Simulation summary

Within DFT (r2SCAN), InGaZnO4:Hf (R3m) at a doping concentration of 4.9×10²⁰ cm⁻³ (4% of Zn replaced) (crystal with Ga layers distinct from Zn layers, charge-neutral ordered dopants, undoped r2SCAN cell, 3m dopant site) (remark: not checked against measurements) is found to have a mean Hf nearest-neighbour bond length of 1.972 Å, a shortest Hf nearest-neighbor distance of 1.971 Å, a maximum nearest-neighbor (NN) distance d_max of Hf of 1.973 Å, a magnitude of the Hf off-centring from the lattice site of 0.05 Å and an average bond length of the replaced host atom before doping of 1.987 Å.
the F-43m InP host with hafnium incorporated at 3.12% of the indium lattice positions (6.1×10²⁰ cm⁻³) (r2SCAN+rVV10 cell dimensions of the dopant-free crystal, periodic dopants in the neutral charge state, local point group -43m) was studied in DFT (r2SCAN) (remark: not checked against measurements), where its mean Hf nearest-neighbour bond length equals 2.507 Å, its magnitude of the Hf off-centring from the lattice site equals 0.00 Å, its supercell magnetic moment per dopant atom equals 0.93 μ_B and its average bond length of the replaced host atom before doping equals 2.549 Å.